DFT results

* α-uranyl oxide(10-10) (No. 164), slab thickness = 19.5 Å: MACE-MPA-0+D3(BJ) (machine-learned potential) surface energy γ 0.7 J m⁻²